## Na$_{3}$PuSe$_{6}$Y$_{2}$ (C2/m)
r²SCAN+rVV10 results
calculated E$_{g}$ (direct): 0.99 eV
calculated electronic band gap E$_{g}$ with SOC included: 0.86 eV

## Br$_{4}$CaGe (C2)
HSE results
calculated E$_{g}$ (direct): 3.85 eV
calculated electronic band gap E$_{g}$ with SOC included: 3.55 eV

## GeI$_{6}$U (C2/m)
HSE results
calculated E$_{g}$ (direct): 2.17 eV

## Br$_{6}$CaMgSr (P$\bar{3}$1c)
HSE results
calculated E$_{g}$ (direct): 5.55 eV
calculated electronic band gap E$_{g}$ with SOC included: 5.45 eV

## Ba$_{3}$Bi$_{2}$Se$_{6}$ (C2/m)
HSE results
calculated E$_{g}$ (direct): 1.27 eV
calculated electronic band gap E$_{g}$ with SOC included: 0.87 eV
calculated SOC-corrected minimum direct gap: 0.91 eV

## K$_{2}$NpSe$_{4}$Sn (P2/m)
HSE results
calculated E$_{g}$ (direct): 1.10 eV

## BaF$_{6}$Zn$_{2}$ (P$\bar{3}$1m)
HSE results
calculated E$_{g}$ (direct): 7.31 eV
calculated electronic band gap E$_{g}$ with SOC included: 7.12 eV

## Br$_{6}$PbPdRb$_{2}$ (Fm$\bar{3}$m)
HSE results
calculated E$_{g}$ (direct): 1.06 eV